{"formula": "YAu3Zn2", "sg": "P63/mmc", "xc": "DFT (r2SCAN)", "DOS at the Fermi level (SOC included) [per eV per atom]": 0.30}